First-principles data

Task: estimate the r2SCAN+rVV10 result for a tetragonal Zr$_{3}$Te(110)/zinc-blende BeTe(110) junction.
Answer: shortest distance across 2.58 Å and interface dipole -0.306 eV

Task: estimate the r2SCAN+rVV10 result for Fm-3m RbCl(100) on Fm-3m KBr(100).
Answer: work of separation 0.366 J/m² and shortest distance across 3.19 Å

Q: What does r2SCAN+rVV10 give for a cubic LiCl(100)/tetragonal CuBSe$_{2}$(101) junction, coincidence cell 2?
A: The work of separation is 0.259 J/m², the shortest distance across is 2.33 Å and the interface dipole is -1.08 eV.

Task: estimate the HSE06 + SOC result for InP/Ge0.875Sn0.125 on In0.75Ga0.25P(110) (remark: this method failed a lab check: barrier for electrons).
Answer: electron barrier from the first layer into the second -0.247 eV

Q: What does r2SCAN+rVV10 give for a trigonal CaMg$_{2}$N$_{2}$(10-11)/rhombohedral RbHoSe$_{2}$(10-11) junction, coincidence cell 3?
A: The work of separation is 0.369 J/m², the shortest distance across is 3.02 Å and the interface dipole is 0.741 eV.

Q: What does r2SCAN+rVV10 give for a cubic CdS(110)/orthorhombic PtGeSe(010) junction, coincidence cell 2?
A: The work of separation is 0.332 J/m², the shortest distance across is 2.27 Å and the interface dipole is -0.343 eV.

Task: estimate the HSE06 + SOC result for In0.25Ga0.75As0.4375P0.5625/In0.125Al0.875P on GaAs(001).
Answer: electron barrier from the first layer into the second -0.251 eV, hole barrier from the first layer into the second 0.602 eV, calculated first layer's gap 1.60 eV and calculated second layer's gap 1.95 eV

Q: What does r2SCAN with HSE06 band edges give for a Zr$_{3}$Mg gate on a-SiO$_{2}$ (remark: a learned potential made the glass; doubtful)?
A: The hole barrier is 5.83 eV.